DFT results

Task: estimate the PBE0-D3(BJ) result for gaseous Zr(NMe2)4(OH2).
Answer: shortest Zr-N distance (centre to ligand) 2.058 Å, longest Zr-N distance (centre to ligand) 2.101 Å, Zr-O distance (centre to ligand) 2.587 Å, intrinsic atomic orbital charge on the central Zr 1.42 e and Bader charge on the central Zr 2.43 e

Task: estimate the ωB97X-D3(BJ) result for gaseous Zr(NH2)3(NMe2)⁻ (doublet, anion of: triamido(dimethylamido)zirconium) (remark: more diffuse functions might bind the anion more; the ion is at best metastable).
Answer: shortest Zr-N distance (center to ligand) 2.121 Å, longest Zr-N distance (center to ligand) 2.130 Å, smallest N-Zr-N angle 88 degrees and largest N-Zr-N angle 140 degrees